Simulation summary

When Ca₂PtAu₃ in No. 166 is calculated with r²SCAN-L, the formation energy from the elements is -0.69 eV atom⁻¹.

We ran HSE06 on MoTi₃Si₄ in No. 25 and found that its average DOS within approximately ±0.2 eV of the Fermi level is 0.321 states/eV per atom.

When orthorhombic ZnSiN₂ in No. 33 (under biaxial strain of +1% in the (001) plane) is calculated with r²SCAN+D3(BJ), the low-frequency dielectric constant is 9.4.

When Hg₂Zn₃SeTe₄ in No. 160 is calculated with LDA (remark: doubtful: it includes the strain energy of another functional's geometry), the formation energy from the elements is -0.17 eV atom⁻¹.

We ran r²SCAN+D3(BJ)-ATM on MgAgCl3 in R-3 and found that its lowest zone-centre optic mode frequency (negative when imaginary) is 39.45 cm⁻¹, its average high-frequency dielectric constant is 3.288, its orientationally averaged refractive index in the long-wavelength limit is 1.813 and its refractive index difference n_e − n_o is -0.011.

When Sc₄NiIr₃ in No. 139 is calculated with PBEsol, the cell volume per atom is 16.0 Å3/atom.

We ran r2SCAN on CoAl₂Cu in No. 123 and found that its total magnetic moment per atom is 0.17 μB/atom.

When Cs2PoBrCl5 in I4mm (+1% biaxial strain in the (100) plane) is calculated with r2SCAN, the low-frequency dielectric constant is 7.0.